At the WC level, IrPt2NiGe2 (space group P-4m2) shows a calculated band gap of 0.00 eV.
According to rSCAN, rutile GeO<sub>2</sub> has a hole mass (harmonic mean over directions) of 1.314 m_e.
At the DFT (LDA) level, CdSiSe<sub>2</sub> (space group P-6m2) (uniaxial [0001] strain of -3%) shows a density of states within about 0.2 eV of the Fermi level of 0.258 states/eV per atom, an energy relative to the unstrained cell of 4.397 meV/atom and a uniaxial stress, positive in tension of -1.583 GPa.
According to DFT (LDA), ordered Mg<sub>0.75</sub>Zn<sub>0.25</sub>Se (space group P4/mmm) (remark: doubtful: the gap is so narrow that the bands may be inverted) has a hole mass (harmonic mean over directions) of 0.474 m_e.